First-principles data

With MN12-L, we obtain for half-Heusler GeIrTa a hole mass (harmonic mean over directions) of 0.622 m_e.

Calculations on Al4BNP4 (R3m, No. 160) with r²SCAN yield a hole mass (harmonic mean over directions) of 0.423 m_e.

With TPSS, we obtain for MgPb2SSe2 (P3m1, No. 156) a hole mass (harmonic mean over directions) of 0.227 m_e.

With GGA-PBEsol, we obtain for ordered Al0.5Ga1.5Te3 (P1, No. 1) a hole mass (harmonic mean over directions) of 0.276 m_e, a shear modulus (Hill average) of 17.61 GPa, a Young's modulus (Hill average) of 43.37 GPa, a Poisson's ratio (Hill average) of 0.232 and a longitudinal speed of sound in a polycrystal of 3.056 km/s.

With HLE16, we obtain for PbSi5C6 (C222) a hole mass (harmonic mean over directions) of 0.515 m_e.

With WC, we obtain for AsBr2Ca3I (P4/mmm, No. 123) a hole mass (harmonic mean over directions) of 0.335 m_e.

Calculations on AlBiTeZn (R3m, No. 160) with GGA-PBEsol (remark: doubtful: the gap is so narrow that the bands may be inverted) yield a hole mass (harmonic mean over directions) of 0.047 m_e.

With r2SCAN+SOC, we obtain for Au2InSScSe3 (P1, No. 1) (remark: doubtful) a hole mass (harmonic mean over directions) of 0.879 m_e.

With r²SCAN, we obtain for Ga4Te3SSe2 (Cm) a hole mass (harmonic mean over directions) of 0.291 m_e and a highest zone-centre vibration of the computed cell of 341.2 cm⁻¹.

With r²SCAN, we obtain for ordered Mg0.75Cd0.25O (C2/m, No. 12) a hole mass (harmonic mean over directions) of 1.226 m_e.

With GGA-PBEsol, we obtain for Ga3LaO6 (Pc, No. 7) a hole mass (harmonic mean over directions) of 2.466 m_e, a shear modulus (Hill average) of 61.95 GPa, a Young's modulus (Hill average) of 165.5 GPa, a highest zone-centre vibration of the computed cell of 691.9 cm⁻¹, an energy of mixing from La2O3 and Ga2O3 in the Pbcn structure of 31.38 meV/atom and a Poisson's ratio (Hill average) of 0.336.

Calculations on AlLaSe2 (P21/m, No. 11) with GGA-PBEsol yield a hole mass (harmonic mean over directions) of 0.359 m_e, a shear modulus (Hill average) of 39.83 GPa, a Young's modulus (Hill average) of 98.78 GPa, a Poisson's ratio (Hill average) of 0.240 and a longitudinal speed of sound in a polycrystal of 4.504 km/s.

Calculations on BaO6PtTe (P312, No. 149) with r2SCAN+D3(BJ) (remark: doubtful) yield a hole mass (harmonic mean over directions) of 3.827 m_e.

Calculations on AsBaNa (F-43m, No. 216) with MS2 (remark: doubtful) yield a hole mass (harmonic mean over directions) of 1.177 m_e.

With BEEF-vdW, we obtain for Li2ThBr6 (P-31m) (remark: doubtful) a hole mass (harmonic mean over directions) of 1.738 m_e.

With HLE17, we obtain for Hg3MgSeTe3 (R3m, No. 160) (remark: doubtful: the gap is so narrow that the bands may be inverted) a hole mass (harmonic mean over directions) of 0.076 m_e.

Calculations on ordered ZnS0.25Te0.75 (P3m1, No. 156) with GLLB-SC yield a hole mass (harmonic mean over directions) of 0.267 m_e.

Calculations on chalcopyrite silver gallium telluride with LDA (remark: doubtful: the gap is so narrow that the bands may be inverted) yield a hole mass (harmonic mean over directions) of 0.072 m_e.

With HLE16, we obtain for Se3SnTe2Zn4 (Cm, No. 8) a hole mass (harmonic mean over directions) of 0.936 m_e.

Calculations on Cl6CsNa2Y (R3, No. 146) with LDA (remark: doubtful) yield a hole mass (harmonic mean over directions) of 2.879 m_e.

With r²SCAN, we obtain for BrCl5K2Mn (I4mm, No. 107) (remark: doubtful) a hole mass (harmonic mean over directions) of 1.207 m_e.

With r²SCAN, we obtain for Fr2H3Rb (I4/mmm, No. 139) a hole mass (harmonic mean over directions) of 0.704 m_e.

Calculations on GePb4S3Se2 (I4mm, No. 107) with TASK yield a hole mass (harmonic mean over directions) of 0.346 m_e.

Calculations on CsFI (I4/mmm, No. 139) with r2SCAN+rVV10 yield a hole mass (harmonic mean over directions) of 1.589 m_e.